First-principles data

| formula | space group | system | functional | calculated widest gap near the Fermi level [eV] | calculated gap between filled and empty levels [eV] |
|---|---|---|---|---|---|
| InScO$_3$ | R3c, rhombohedral | Ti replacing In, 1/8 substitution | DFT (PBE) | 3.036 | 0.000 |
| tetragonal BaO$_2$ | - | Cl replacing O, 25% Cl doping | DFT (PBE) | 2.932 | 0.000 |